First-principles data

At the r2SCAN level, SrAg₂Ga₂ (space group P4/nmm) shows an absorption of a small sphere in water (400 to 700 nm) of 31 μm²/μm³ and an absorption of a small sphere in water (700 to 1350 nm) of 3.6 μm²/μm³.
At the r2SCAN level, SrCaLaBiO₆ (space group P4̄n2) shows an electrons per atom (filled shells, La 5d) of 1.1, a band centre from the valence band top (filled shells, La 5d) of -2.00 eV, an electrons per atom (filled shells, La 4f) of 0.2, a band centre from the valence band top (filled shells, La 4f) of -0.96 eV, an electrons per atom (filled shells, Bi 6s) of 0.9 and a band centre from the valence band top (filled shells, Bi 6s) of -7.99 eV.
At the r2SCAN level, ScMgPdAg (space group F4̄3m) shows a shear modulus of 31.8 GPa, a Young's modulus of 85.9 GPa, a Poisson ratio of 0.35, a density of 6.60 g/cm³, a hydrostatic bulk modulus of 95.7 GPa and a universal anisotropy index of 0.41.
According to r2SCAN+rVV10, C₁₂H₁₀CdN₂O₄ (space group I4₁22) has an electrons per atom (filled shells, C 2p) of 2.7, a band centre from the valence band top (filled shells, C 2p) of -5.10 eV, an electrons per atom (filled shells, O 2p) of 4.8 and a band centre from the valence band top (filled shells, O 2p) of -2.88 eV.
According to r2SCAN, K₂CoPt₂S₄ (space group C2/m) has a mean Bader basin volume (K) of 22.3 Å³, a mean Bader basin volume (Co) of 12.9 Å³, a mean Bader basin volume (Pt) of 22.6 Å³ and a mean Bader basin volume (S) of 26.7 Å³.
At the r2SCAN level, the Mössbauer hyperfine parameters of 193Ir in Cs₂RbIrO₄ (space group I4̄m2) shows an isomer shift against Ir metal (Ir) of 2.77 mm/s.
At the r2SCAN level, Pd4Pt15Ag (space group P4/mmm) shows a mean interband ε2 from 800 to 2500 nm of 59.
At the r2SCAN level, BaLaCuSi₃ (space group Fmmm) shows a bulk modulus of 74 GPa.
According to r2SCAN+U, SrCa₇Mn₆Cr₂O₂₃ (space group P1) has an energy above hull of 55 meV/atom and a density of 4.56 g/cm³.
According to r2SCAN+rVV10 shifted to the HSE06 gap, C₁₂H₁₁N₅O (space group P2₁) has a refractive index at long wavelengths of 1.84, an electronic permittivity of 3.37, a refractive index at 589 nm of 1.92, a birefringence at long wavelengths of 0.493, a birefringence at 589 nm of 0.567 and a Abbe number of 11.
According to r2SCAN, Sc₄C₂SbS (space group P6̄m2) has a nearest neighbours (Sc–C) of 2.30 Å, a nearest neighbours (Sc–S) of 2.64 Å and a nearest neighbours (Sc–Sb) of 3.08 Å.
At the r2SCAN level, Zr₂Ga (space group P6₃/mmc) shows a resistivity times mean free path along worst axis of 16.6 ×10⁻¹⁶ Ω m².